r²SCAN predicts that tetragonal GaAu$_2$MgBa (space group I$\bar{4}$m2) has an a-axis lattice constant of 4.457 Å and a c of 12.09 Å.

r²SCAN gives hexagonal Bi$_2$RhMg$_6$(10$\bar{1}$0) surface (space group P$\bar{6}$2m) (21.1 Å thick film) a workfunction of 3.72 eV.

r²SCAN gives orthorhombic ordered W$_{0.5}$Mo$_{0.5}$ (space group Cmme) an a-axis lattice constant of 3.162 Å, a lattice parameter b of 4.485 Å, a c of 8.932 Å, a mass density of 14.67 g/cm³, an average nearest-neighbor distance of 2.733 Å and a shortest interatomic distance d$_{min}$ of 2.730 Å.

SOGGA gives a free-standing 2D crystal of monoclinic Ga$_3$In$_3$STe$_5$ (space group Cm) (2-layer-thick film) (remark: doubtful) a conduction band minimum below the vacuum level of 4.01 eV.